We ran PBE+D3(BJ) on Cd2ClP(11-20) (P3m1) (4.3 Å thick layer) and found that its valence band maximum below the vacuum level is 5.67 eV. When BrHOPb(100) (Pnma) (10.9 Å thick layer) is calculated with PBEsol, the valence band maximum below the vacuum level is 6.55 eV. When a (110) film of LaNaO2 (roughly 8 Å in thickness, outermost La sites occupied by Dy) is calculated with r²SCAN, the valence band maximum below the vacuum level is 3.10 eV. When Li2N4NbTa(010) (C2/m) (7.6 Å thick layer) is calculated with WC, the valence band maximum below the vacuum level is 4.12 eV. When AsSbSrZn2(11-20) (P3m1) (4.3 Å thick layer) is calculated with PBE, the valence band maximum below the vacuum level is 4.23 eV. When a sheet of BiSb3Se2Te4 (Cm) (layer count 2) is calculated with revPBE+D3(BJ), the valence band maximum below the vacuum level is 4.79 eV. We ran PBEsol on HfO4Ti(100) (Pmn21) (7.8 Å thick layer) and found that its valence band maximum below the vacuum level is 7.41 eV. We ran PBEsol on AlGaN2(11-20) (R3m) (6.3 Å thick layer) and found that its valence band maximum below the vacuum level is 5.81 eV. When a sheet of Sn2SSe3 (Pc) (1 layer) is calculated with HSE06@PBE (remark: doubtful), the valence band maximum below the vacuum level is 6.54 eV. When a sheet of BrCl3Ni2 (C2/m) (layer count 2) is calculated with LDA, the valence band maximum below the vacuum level is 6.03 eV. We ran PBE on Na3As-type Na3P(0001) (17.5 Å thick layer) and found that its valence band maximum below the vacuum level is 2.65 eV. We ran PBE+D3(BJ) on a sheet of Janus PtSSe (layer count 2) (remark: doubtful) and found that its valence band maximum below the vacuum level is 5.67 eV. We ran r²SCAN on a sheet of GeS2Se4Sn2 (remark: doubtful) and found that its valence band maximum below the vacuum level is 6.11 eV. We ran PBE+D3(BJ) on CdO2Zn(11-20) (R3m) (6.9 Å thick layer) and found that its valence band maximum below the vacuum level is 5.75 eV. We ran r²SCAN on AsIn3P2(11-20) (P3m1) (8.3 Å thick layer) and found that its valence band maximum below the vacuum level is 5.35 eV. We ran PBE on a (110) film of N2OSi2 (roughly 9 Å in thickness, outermost N sites occupied by As) and found that its valence band maximum below the vacuum level is 5.46 eV.